First-principles data

(100)-oriented intermetallic Hf5In2 surface in C2/m, 12.6 Å film | HSE06 (remark: doubtful: it includes the strain energy of another functional's geometry) | surface energy per unit area: 2.01 J m-2
Ba2GaSnAs in P21/m, (010) surface, 4.6 Å film | r2SCAN+SOC (remark: doubtful: it includes the strain energy of another functional's geometry) | surface energy per unit area: 0.57 J m-2
Hf2Ni4ZnAl in P-3m1, (10-10) surface, 7.0 Å film | HSE06 (remark: doubtful: it includes the strain energy of another functional's geometry) | surface energy per unit area: 2.44 J m-2
Ag5Cu4 in P31m, (10-10) surface, 8.3 Å film | PBEsol | surface energy per unit area: 1.26 J m-2
(001)-oriented perovskite CaNbO3 surface, 10.9 Å film | HSE06 (remark: doubtful: it includes the strain energy of another functional's geometry) | surface energy per unit area: 1.22 J m-2
KCdBiCl6 in P312, (11-20) surface, 10.4 Å film | PBEsol | surface energy per unit area: 0.21 J m-2
nickel hafnium arsenide (NiHfAs2) in P4/nmm, (100) slab, 5.7 Å film | PET-OMat-S (machine-learned potential) | surface energy per unit area: 1.15 J m-2
(001)-oriented intermetallic Au3Cu surface in Pmmn, 9.8 Å film | PET-OMat-S (machine-learned potential) | surface energy per unit area: 0.79 J m-2